Simulation summary

Formula & Space group & Method & Perceptual lightness L* & CIELAB red-green coordinate a* & CIE 1976 b* coordinate & Chroma (C*_ab) \\
\hline
NiPd3Ge4 (nickel palladium germanide) & Pm, no. 6 & r2SCAN & 80 & -2 & 1 & 2 \\
Ti2NbP (titanium niobium phosphide) & Cmcm, no. 63 & r2SCAN & 78 & 0.00 & 2 & 2 \\
Ni2PtGe & I4/mcm & r2SCAN & 84 & -1 & 6 & 6 \\
Y4Cu2AgAl intermetallic & R-3m, no. 166 & r2SCAN & 73 & 0.00 & 5 & 5 \\
MnCuAuZn intermetallic & F-43m, no. 216 & r2SCAN & 85 & 3 & 34 & 34 \\
ZrPd4As2 (zirconium palladium arsenide) & P4_2/mnm, no. 136 & r2SCAN & 76 & 4 & 4 & 5 \\
Ca2Au3 intermetallic & Cmcm, no. 63 & r2SCAN & 76 & -5 & 9 & 10 \\
Mg3NiSi3 & C2/m & r2SCAN & 73 & -1 & -8 & 8 \\
Ba2PdGe2 (barium palladium germanide) & C2/m, no. 12 & r2SCAN & 69 & 5 & 3 & 6 \\
MgPd3Al9 intermetallic & C2/m, no. 12 & r2SCAN & 86 & 0.00 & -1 & 1 \\
Ba4Bi3O10 (barium bismuth oxide) & I4/mmm, no. 139 & r2SCAN & 32 & -8 & -19 & 21 \\
Ca3Pd2In3Ge & P-62m & r2SCAN & 80 & -4 & -1 & 4 \\
Ag2Zn4Ga intermetallic & C2/m, no. 12 & r2SCAN & 87 & 1 & -1 & 1 \\
Sc3Sb2O2 & C2/m, no. 12 & r2SCAN & 69 & 0.00 & -2 & 2 \\
BaAg4In4 intermetallic & P4_2/nmc, no. 137 & r2SCAN & 86 & 2 & 1 & 2 \\
HfCu2Ga2 intermetallic & I4/mmm, no. 139 & r2SCAN & 75 & -3 & 11 & 11 \\
Sc2ZrAuN & P4/mmm & r2SCAN & 76 & -5 & -5 & 7 \\
YZrFe4Si4 (yttrium zirconium iron silicide) & P4/mmm, no. 123 & r2SCAN & 75 & 0.00 & 6 & 6 \\
La2RhSi & P21/m & r2SCAN & 74 & 2 & -1 & 2 \\
HfTi2Al intermetallic & Cmcm, no. 63 & r2SCAN & 79 & -1 & 1 & 1 \\
ordered PdGe0.75Si0.25 & Pm, no. 6 & r2SCAN & 78 & -1 & 0.00 & 1 \\
YMg5Rh2 intermetallic & Immm, no. 71 & r2SCAN & 84 & 0.00 & 9 & 9 \\
Ta6NiRu5 intermetallic & Immm, no. 71 & r2SCAN & 78 & 1 & -3 & 3 \\
Y2NiRu intermetallic & Amm2, no. 38 & r2SCAN & 80 & -1 & 1 & 2 \\
Sr2Pt3Al5 intermetallic & Ibam, no. 72 & r2SCAN & 79 & 4 & 8 & 9 \\
MgTiCu4Al2 intermetallic & P4/mmm, no. 123 & r2SCAN & 76 & 3 & 0.00 & 3 \\
Zr2Ta3Mo intermetallic & R-3m, no. 166 & r2SCAN & 82 & -2 & -1 & 2 \\
Ca5Pd2Ag & I4/mcm & r2SCAN & 83 & 1 & 11 & 11 \\
BaMg2PtGa intermetallic & I4mm, no. 107 & r2SCAN & 82 & 3 & 7 & 7 \\
NbPdCu intermetallic & P-6m2, no. 187 & r2SCAN & 79 & 0.00 & -6 & 6 \\
CaPt2Zn2 intermetallic & I4/mmm, no. 139 & r2SCAN & 83 & 0.00 & 4 & 4 \\
SrLa5Ag6 intermetallic & Cmmm, no. 65 & r2SCAN & 77 & -8 & 10 & 13 \\